{"formula": "PbCdSeTe", "sg": "R3m", "xc": "HSE06@PBE", "calculated energy gap [eV]": 0.5}
{"formula": "AlBNAs (11-20) surface", "sg": "R3m", "case": "4.9 Å thick", "xc": "HSE06@PBE", "remark": "doubtful: the step to a band edge, which was taken from another method's bands, may not hold here", "calculated energy gap [eV]": 1.2}